Calculated properties

Crystal & Space group & System & Method & Electronic DOS in a window of about ±0.2 eV centered on the Fermi energy [states/eV per atom] & Fermi-surface average of v$_F$ [10⁵ m/s] & Drude ħω_p (rms average over x, y and z) [eV] & Directionally averaged resistivity–mean free path product [10⁻¹⁶ Ω m²] \\
\hline
YAuAgAl & F$\bar{4}$3m & lattice parameters set to YAuAgIn values & DFT (PBEsol) & 0.412 & 6.819 & 5.092 & 14.14 \\